DFT results

1. SiC in P63mc, P on Si's site at the Si core of the Frank partial of vacancy type, 4H polytype, Burgers vector 1/4[0001], line along ⟨11-20⟩, fault plane (0001), lowest core structure found, one defect per 12.3 Å of line: r2SCAN (remark: not checked against measurements) transition level above the bulk valence band (+1/0, at the core) 1.29 eV, transition level above the bulk valence band (0/-1, at the core) 1.57 eV
2. gallium arsenide in F-43m, Au_Ga at the As core of the vacancy-type Frank partial, Burgers vector 1/3⟨111⟩, line along ⟨110⟩, fault plane (111), lowest core structure found, one defect per 16.0 Å of line: r2SCAN (remark: not checked against measurements) transition level above the bulk valence band (+1/0, at the core) 0.15 eV, transition level above the bulk valence band (+1/0, in the bulk) 0.02 eV, transition level above the bulk valence band (0/-1, in the bulk) 0.27 eV, transition level above the bulk valence band (-1/-2, in the bulk) 0.57 eV